According to HSE06, La$_{3}$CuSiS$_{7}$ (P6$_{3}$, hexagonal) has a calculated widest DOS gap near the Fermi level E$_{F}$ of 2.689 eV and a calculated gap between the highest occupied and lowest unoccupied levels of 2.689 eV.

According to HSE06, FrOsF$_{6}$(11$\bar{2}$0) (R$\bar{3}$, rhombohedral) (12.1 Å thin film) has a maximum local spin moment of 1.741 Bohr magnetons.

According to r²SCAN+D3(BJ), In$_{4}$P$_{2}$AsSb (I$\bar{4}$, tetragonal) has a calculated widest DOS gap near the Fermi level E$_{F}$ of 0.482 eV and a calculated gap between the highest occupied and lowest unoccupied levels of 0.482 eV.

According to PBEsol+DMFT, MnPdP(100) (P4/nmm, tetragonal) (5.4 Å thin film) has a largest persistent d-electron local moment in the paramagnet of 3.659 Bohr magnetons and a max. instantaneous d moment of 3.783 Bohr magnetons.

According to HSEsol, Cr substituting for In in chalcopyrite CuInS$_{2}$ (I$\bar{4}$2d, tetragonal) (substitution level 1/8) has a calculated widest DOS gap near the Fermi level E$_{F}$ of 0.462 eV, a calculated gap between the highest occupied and lowest unoccupied levels of 0.000 eV, a net spin magnetization integrated over the cell of 3 Bohr magnetons and a maximum local spin moment of 3.199 Bohr magnetons. When undoped CuInS2 (I-42d) is measured, the band gap is 1.56 eV.

According to GGA-PBEsol, a neutral Ti-on-Nb antisite defect in HfTi$_{4}$NbN$_{6}$ (P4mm, tetragonal) (supercell of 48 atoms) has a DOS near E$_{F}$ (about ±0.4 eV) of 0.415 states/eV per atom.

According to r²SCAN, a neutral Si-on-Fe antisite defect in FeCo$_{3}$Si$_{4}$ (R3, rhombohedral) (supercell of 32 atoms) has a DOS near E$_{F}$ (about ±0.4 eV) of 0.350 states/eV per atom, a net spin magnetization integrated over the cell of 0.000 Bohr magnetons and a maximum local spin moment of 0.000 Bohr magnetons.

According to PBEsol+SOC, MnRu$_{2}$As(110) (Fm$\bar{3}$m, cubic) (4.2 Å thin film) has a surface formation energy of 1.81 J m⁻².